DFT results

[r²SCAN] Cu₂NiInS₄ (I4̄2m): highest spin moment in any atom-centred sphere = 1.26 Bohr magnetons
[r²SCAN] RaTa6O16 (Amm2): hole eff. mass (a direction) = 1.4 mₑ, hole eff. mass (c direction) = 2.9 mₑ, hole effective mass along b = 13 mₑ